First-principles data

At the DFT-HSE06 level, the point defect In(Pd)[0] (site 1 of 5) in MgPd₁₄In (space group P4/mmm) (32-atom cell) shows a density of states within about 0.4 eV of the Fermi energy of 0.736 states/eV per atom.
According to DFT-PBEsol, the point defect Hf(Fe)[0] (14-fold site) in Hf₃TaFe₄ (space group P4/mmm) (32-atom cell, from the pure elements) has a formation energy of 2.27 eV.
According to DFT-r2SCAN, ordered Cd₀.₄Hg₀.₄Zn₀.₂Se (space group Cm) has a hole conductivity effective mass (directional harmonic mean) of 0.114 m₀.
According to rVV10, the (101) surface plane of TaSn₂ (space group I4/mcm) (6.5 Å film) (remark: doubtful: the cells may differ in a second way, such as a distortion that only some of them made, so their differences needn't come from the stated change) has a WF of 4.41 eV.
At the SOGGA level, Cr substituting for V in HfVF6 (space group Fm-3m) (1 in 4) (remark: doubtful: it includes the strain energy of another functional's geometry) shows a substitution energy of 1.14 eV.
According to DFT-r2SCAN, YPdBi₂ (space group P4/nmm) has a computed bandgap energy of 0.00 eV.
According to DFT-r2SCAN, the (101̄0) surface plane of Sc₃PtGa₅ (space group P6̄2m) (11.4 Å film) has a mean nearest-neighbour distance of 2.631 Å, a slab thickness between the outermost nuclei of 10.26 Å and a shortest nearest-neighbor distance of 2.543 Å.
According to DFT-HSE06, the point defect La(Ba) in BaPtBi₃ (space group P1) (1 in 6) has a substitution energy of -0.01 eV.
At the DFT (LDA) level, Y substituting for Hf (site 2 of 3) in Hf3TaAl2C2 (space group P3m1) (1 in 12) (remark: doubtful: it includes the strain energy of another functional's geometry) shows a substitution energy of 1.41 eV.
According to DFT-r2SCAN, the (112̄0) surface plane of NiAgCu₂ (space group R3m) (3.9 Å film) has a magnetic moment of 0.17 μB/atom.
As measured, ZrGeO4 (I41/a) has a bulk modulus of 238 GPa. According to DFT-PBEsol, ZrGeO4 (space group I41/amd) has an incompressibility of 208 GPa.
According to AM05, ordered Mg₀.₂₅Zn₀.₇₅S₀.₂₅Te₀.₇₅ (space group Amm2) (remark: doubtful: it includes the strain energy of another functional's geometry) has a ΔH_f of -0.49 eV atom⁻¹.